DFT results

r2SCAN with HSE06 band edges predicts that a Nd-on-Ag substitution in Ag2CuAsO4 [#1] (site 1a at 0.17 0.75 0.53, in the growth that favours it most) (remark: further charges may be stable) has a defect formation enthalpy with the Fermi energy at midgap of 2.64 eV.
r²SCAN predicts that the (100) Ba6Fe8S15 surface [I4/m] (top layer S, then half a plane of Ba, 2 S and 2 Fe, from the bulk band edges) has an ionization potential (IP) of 4.16 eV.
r²SCAN predicts that the (001) Y6MgIn5 surface [Cmmm] (top layer 3 Y, then 3 In) has a WF of 3.30 eV.
r2SCAN with HSE06 band edges predicts that a S interstitial (S(i)) in CuNiSbS3 [P212121] (remark: further charges may be stable) has a (0/2-) CTL above the VBM of 1.42 eV and a (0/2-) CTL below the CBM of 0.00 eV.
HSE gives a vacant As site (Va(As)) in CdAlAsSe [R3m] (remark: further charges may be stable) a (3+/+) CTL above the VBM of 0.53 eV, a (3+/+) CTL below the CBM of 1.48 eV, a (+/0) CTL above the VBM of 1.25 eV, a (+/0) CTL below the CBM of 0.76 eV, a (0/-) CTL above the VBM of 1.50 eV and a (0/-) CTL below the CBM of 0.51 eV.
r2SCAN with HSE06 band edges gives Be on the Al site (Be(Al)) in B3 AlAs (at the allowed chemical potentials that minimize its formation energy) a defect formation energy of the 0 charge state for E_F at the valence band edge of 1.06 eV and a defect formation energy of the -1 charge state for E_F at the valence band edge of 1.16 eV.
r2SCAN with HSE06 band edges predicts that a vacant O site (Va(O)) in BaTiO3 [C2221] (on the 4b lattice site at 0, 0.52, 0.25) (remark: further charges may be stable) has a (2+/+) CTL above the VBM of 3.59 eV, a (2+/+) CTL below the CBM of 0.01 eV, a (+/0) CTL above the VBM of 3.60 eV and a (+/0) CTL below the CBM of 0.00 eV.
r2SCAN with HSE06 band edges gives Co on Nb's site in baddeleyite-type NbON [P21/c] (remark: further charges may be stable) a ZPL (h⁺ capture at q = -2) of 1.48 eV, a d_FC (hole capture, initial charge state -2) of 0.69 eV, a mean energy of the phonons coupled to hole capture by a centre of charge -2 of 37 meV, a lower bound to the Huang-Rhys S factor for hole capture at a centre in charge state -2 of 18.5, a ΔE_b (classical, nonradiative hole capture, q = -2) of 0.23 eV and a peak emission energy E_em for hole capture at charge -2 (if radiative) of 0.79 eV.